DFT results

At the ωB97X-D3(BJ) level, gaseous SeMe(NiPr2)⁻ (doublet, in loosely held pieces, anion of: (diisopropylamido)(methyl)selenium) shows a closest Se-C distance of 1.967 Å and an internuclear separation R(Se–N) of 4.503 Å.